Calculated properties

Compound  Case  Functional  Remark  Result
the reaction Al(CH3)Cl2* → Al(CH3)Cl* + Cl* on Al/Cu-terminated η2-CuAl(001) (axes b < c < a)  -  optB88-vdW//rev-vdW-DF2  the same calculation in rev-vdW-DF2 missed its lab check  activation barrier from the adsorbed reactant 0.42 eV; energy of the transition state relative to the gas-phase reactant -1.70 eV
the reaction Ni(dmap)2* → Ni(CH3N(CH3)CH2C(CH3)O)(dmap)* + H* on Ni/Si-terminated NiSi(010) (axes b < a < c)  dmap: 1-dimethylamino-2-propoxide  RPBE//rev-vdW-DF2  a much lower path may exist; may include a sideways shift of the top layer, which this method favours  activation barrier from the adsorbed reactant 1.32 eV; energy of the transition state relative to the gas-phase reactant -0.26 eV
reaction Rh(CH2CHCHCH2)(Cp)* → Rh(cyclo[CCHCHCHCH])(CH2CHCHCH2)* + H* on Rh(111) precovered with 7.6 CO per nm²  1.57 nm² cell  RPBE//rev-vdW-DF2  an adsorbate's ring lies on the surface, and has nearly left its metal; the barrier may be too low, as DFT didn't follow the whole path; the reactant is unbound in this method, so this means little  activation barrier from the adsorbed reactant 0.75 eV
loss of one H atom from adsorbed N₂H₄ to the Mo(110) surface, leaving NH₂NH* and H*, at a (CH₃)₃CN precoverage of 2.9 per nm²  1.75 nm² cell  optB88-vdW//rev-vdW-DF2  the same calculation in rev-vdW-DF2 missed its lab check on clean surfaces' barriers  activation barrier from the adsorbed reactant 0.55 eV; reverse activation barrier from the separately adsorbed products 2.04 eV
loss of one I atom from adsorbed CH₃CH₂I to the Ru(0001) surface, leaving C₂H₅* and I*, at a CO precoverage of 9.8 per nm²  1.02 nm² cell  rev-vdW-DF2  this method missed its lab check on clean surfaces' barriers  activation barrier from the adsorbed reactant 0.68 eV; reverse activation barrier from the separately adsorbed products 1.41 eV; energy of the transition state less that on the clean surface, both relative to the gas 0.64 eV
the reaction Mo(NH3)Br3* → MoBr3* + NH3* on Mo/N-terminated β-Mo2N(001)  -  rev-vdW-DF2  this method missed its lab check; the barrier may be far too high, as the path may not begin at the reactant's lowest pose; a reactant or product has no intact minimum; further bonds break past the saddle  activation barrier from the adsorbed reactant 0.36 eV
dissociation of adsorbed CH₃OH into adsorbed CH₂OH and H on the Ir(111) surface precovered with 1.9 MeCp ligands per nm²  1.61 nm² cell  r2SCAN+rVV10//rev-vdW-DF2  the same calculation in rev-vdW-DF2 missed its lab check on clean surfaces' barriers  activation barrier from the adsorbed reactant 0.68 eV; reverse activation barrier from the separately adsorbed products 0.97 eV
the reaction Al(CH2CHCH2)I* → Al(CH2CHCH2)* + I* on Al-terminated Ni2Al3(10-11)  -  rev-vdW-DF2  this method missed its lab check  activation barrier from the adsorbed reactant 0.16 eV
surface reaction Ti(CH₃)_ads → Ti(CH₂)_ads + H_ads on Ti₅Si₃(0001), Si/Ti termination  -  RPBE//rev-vdW-DF2  the program warned about an electronic state  activation barrier from the adsorbed reactant 0.99 eV
Ni(CH₂CHCH₂)₂* → Ni(CH₂CHCH₂)(CH₂CHCH)* + H* on Al/Ni-terminated NiAl(110) with 2.1 preadsorbed CH₃CH(CH₂)CH₃ per nm²  0.94 nm² cell  r2SCAN+rVV10//rev-vdW-DF2  the same calculation in rev-vdW-DF2 missed its lab check on clean surfaces' barriers  activation barrier from the adsorbed reactant 0.60 eV; energy of the transition state relative to the gas-phase reactant -0.71 eV; energy of the transition state less that on the clean surface, both relative to the gas -0.18 eV
SiHCl₂–Cl bond-breaking step SiHCl₃* → SiHCl₂* + Cl* on Si-terminated CoSi₂(111) with 0.7 iPr-dad nm⁻² preadsorbed  1.49 nm² cell, iPr-dad: 1,4-diisopropyl-1,4-diazabutadiene  r2SCAN+rVV10//rev-vdW-DF2  the same calculation in rev-vdW-DF2 missed its lab check on clean surfaces' barriers  activation barrier from the adsorbed reactant 0.79 eV; reverse activation barrier from the separately adsorbed products 1.89 eV; energy of the transition state relative to the gas-phase reactant 0.29 eV
reaction AlCpI* → AlI* + (Cp)* on Al/Cu-terminated θ-CuAl2(101)  -  rev-vdW-DF2  this method missed its lab check  activation barrier from the adsorbed reactant 0.26 eV